Computed values

| Crystal | Symmetry | Functional | avg. Bader vol. (Rb) [Å³] | avg. Bader vol. (W) [Å³] | avg. Bader vol. (S) [Å³] |
|---|---|---|---|---|---|
| Rb2 S4 W1 | #62 | r²SCAN+rVV10 | 27.6 | 15.2 | 34.5 |